Pt5Ba2Ge4 in Cmce
functional: r²SCAN
mean Bader charge on barium atoms: 1.36 e
mean Bader charge on platinum atoms: -0.81 e
mean Bader charge on germanium atoms: 0.34 e